When an O vacancy with added N near the interface of amorphous Al2O3 on amorphous InGaZn4O7 (0.2 Å into the amorphous InGaZn4O7 from interface 2) is calculated with TASK (remark: one site in one model; includes a wider rearrangement of the stack; the same calculation in HSE06 missed its lab check), the transition level above valence band of amorphous InGaZn4O7 (+3/-1) is 1.03 eV.

When interstitial O near the interface of amorphous HfO2 on amorphous InGaZn4O7 (2.8 Å into the amorphous InGaZn4O7 from interface 1, bonded to 1 In + 1 O + 1 Zn at charge +1, bonded to 1 Ga + 3 Zn at charge -2) is calculated with DFT-HSE06 (remark: one site in one model; a metastable level; the glass itself may hold the carrier; the defect moves or rebonds away from this site; its depth differs with its charge; this method missed its lab check), the transition level above valence band of amorphous InGaZn4O7 (0/-1) is 2.18 eV, the transition level below conduction band of amorphous InGaZn4O7 (0/-1) is 0.30 eV, the transition level above valence band of amorphous HfO2 (0/-1) is 1.87 eV, the transition level below conduction band of amorphous HfO2 (0/-1) is 3.68 eV, the transition level above valence band of amorphous InGaZn4O7 (-1/-2) is 1.69 eV and the transition level below conduction band of amorphous InGaZn4O7 (-1/-2) is 0.78 eV.